PET-OMat-S (machine-learned potential) predicts that FeNi3Si8 (Cmmm) has a bulk modulus K of 147 GPa.